First-principles data

## BH3 adsorbed on Mo(110) precovered with 6.2 Br per nm², 1.12 nm² cell
rev-vdW-DF2 results
shortest bond from adsorbate B to surface Mo: 2.28 Å
shortest bond from adsorbate H to surface Mo: 1.89 Å
longest B-H bond length within the adsorbate: 1.30 Å